At the PBEsol level, a neutral Ba vacancy (9-fold site) in Ba3Zr2O7 [I4/mmm] (24-atom cell) shows an average outward displacement of the defect's nearest neighbors of 0.063 Å and a max. displacement of host atoms of 0.132 Å.